Simulation summary

ωB97M-V//ωB97X-D3(BJ) gives the SiHCl2 + H channel of gas-phase SiH2Cl2 dissociation (remark: not checked against measurements) a BDE(0 K) of 3.90 eV.
CCSD(T)//ωB97X-D3(BJ) predicts that the gas-phase dissociation AlMeI → AlI + CH3 (remark: not checked against measurements) has a BDE(0 K) of 1.48 eV.
ωB97M-V//ωB97X-D3(BJ) gives the gas-phase dissociation RhMeCl2 → RhCl2 + CH3 (remark: not checked against measurements; a ground state's spin is unsure) a BDE(0 K) of 1.85 eV.
r2SCAN-D4//ωB97X-D3(BJ) predicts that the gas-phase dissociation GeMe2(CF3) → GeMe2 + CF3 (remark: not checked against measurements; a structure keeps a stray imaginary mode) has a BDE(0 K) of 2.14 eV.
B2GP-PLYP-D3(BJ)//ωB97X-D3(BJ) predicts that the dissociation of gaseous IrH(CO)4 into IrH(CO)3 and CO (remark: not checked against measurements) has a BDE(0 K) of 1.25 eV.
PBE0-D3(BJ)//ωB97X-D3(BJ) gives the gas-phase dissociation Ru(CO)4(NCMe) → Ru(CO)3(NCMe) + CO (NCMe: acetonitrile) (remark: not checked against measurements) a BDE(0 K) of 1.24 eV.
PBE0-D3(BJ)//ωB97X-D3(BJ) predicts that the gas-phase dissociation TeOF3 → TeF3 + O (remark: not checked against measurements) has a BDE(0 K) of 2.91 eV.
CCSD(T)//ωB97X-D3(BJ) predicts that the gas-phase dissociation InMe(O2CH) → InMe + O2CH (remark: not checked against measurements) has a BDE(0 K) of 3.08 eV.
B2GP-PLYP-D3(BJ)//ωB97X-D3(BJ) predicts that the gas-phase atomization of AuO to Au + O (remark: not checked against measurements; includes a large, rough spin-orbit shift) has a BDE(0 K) of 2.05 eV.
B2GP-PLYP-D3(BJ)//ωB97X-D3(BJ) gives the Mn(CO) + Cl channel of gas-phase MnCl(CO) dissociation (remark: not checked against measurements; spin-contaminated; a ligand is only loosely held, with no true bond) a BDE(0 K) of 3.70 eV.
r2SCAN-D4//ωB97X-D3(BJ) gives the dissociation of gaseous GaH3(CO) into GaH3 and CO (remark: not checked against measurements) a BDE(0 K) of 0.41 eV.
ωB97M-V//ωB97X-D3(BJ) gives the dissociation of gaseous MoH(CO)4 into MoH(CO)3 and CO (remark: not checked against measurements) a BDE(0 K) of 1.40 eV.